With scalar-relativistic ωB97M-V, we obtain for an isolated pair of neutral N and Si atoms (lowest electronic state found, head-on collision, by centre-of-mass energy) (remark: not checked against measurements; the basis may hold a barely bound electron too tightly) a distance of closest approach (at 3000 eV) of 0.1746 Å. Calculations on an isolated neutral Br–Hf atom pair (lowest state identified, atoms colliding head-on, vs. initial relative kinetic energy) with scalar-relativistic ωB97M-V (remark: not checked against measurements) yield a distance of closest approach (at 300 eV) of 0.914 Å, a distance of closest approach (at 1000 eV) of 0.675 Å and a distance of closest approach (at 3000 eV) of 0.4988 Å. With scalar-relativistic CCSD(T), we obtain for an isolated pair of neutral Cl and Pt atoms (lowest electronic state found, head-on collision, by centre-of-mass energy) (remark: not checked against measurements) a distance of closest approach (at 300 eV) of 0.837 Å and a distance of closest approach (at 1000 eV) of 0.604 Å. Calculations on an isolated neutral Co–Ba atom pair (lowest state identified, atoms colliding head-on, vs. initial relative kinetic energy) with scalar-relativistic PBE0 (remark: not checked against measurements) yield a distance of closest approach (at 1 eV) of 1.841 Å, a distance of closest approach (at 3 eV) of 1.704 Å, a distance of closest approach (at 10 eV) of 1.517 Å, a distance of closest approach (at 30 eV) of 1.314 Å, a distance of closest approach (at 100 eV) of 1.073 Å and a distance of closest approach (at 300 eV) of 0.859 Å. With scalar-relativistic ωB97M-V, we obtain for an isolated pair of neutral Na and Cl atoms (lowest electronic state found, head-on collision, by centre-of-mass energy) (remark: not checked against measurements) a distance of closest approach (at 1 eV) of 1.642 Å, a distance of closest approach (at 3 eV) of 1.566 Å, a distance of closest approach (at 10 eV) of 1.392 Å, a distance of closest approach (at 30 eV) of 1.120 Å, a distance of closest approach (at 100 eV) of 0.811 Å and a distance of closest approach (at 300 eV) of 0.595 Å. Calculations on an isolated neutral Rb–Pt atom pair (lowest state identified, atoms colliding head-on, vs. initial relative kinetic energy) with scalar-relativistic Hartree-Fock (remark: not checked against measurements) yield a distance of closest approach (at 300 eV) of 0.953 Å, a distance of closest approach (at 1000 eV) of 0.708 Å and a distance of closest approach (at 3000 eV) of 0.518 Å. With scalar-relativistic MP2, we obtain for an isolated neutral Ar–Sc atom pair (lowest state identified, atoms colliding head-on, vs. initial relative kinetic energy) (remark: not checked against measurements) a distance of closest approach (at 1 eV) of 2.299 Å, a distance of closest approach (at 3 eV) of 1.962 Å, a distance of closest approach (at 10 eV) of 1.624 Å, a distance of closest approach (at 30 eV) of 1.307 Å, a distance of closest approach (at 100 eV) of 0.964 Å and a distance of closest approach (at 300 eV) of 0.720 Å. Calculations on an isolated pair of neutral In and Bi atoms (lowest electronic state found, head-on collision, by centre-of-mass energy) with scalar-relativistic Hartree-Fock (remark: not checked against measurements) yield a distance of closest approach (at 300 eV) of 1.045 Å, a distance of closest approach (at 1000 eV) of 0.780 Å and a distance of closest approach (at 3000 eV) of 0.572 Å.